r2SCAN run on titanium diantimonide (No. 140), Cu at infinite dilution (remark: it replaces Ti) finished: enthalpy of solution at saturation = 1.27 eV, volume change = 1.6 Å³ per solute atom
r2SCAN run on 413 MAX phase AlTi4N3, dilute point defect O_{N} finished: enthalpy of solution at saturation = 0.05 eV, volume change = 1.1 Å³ per solute atom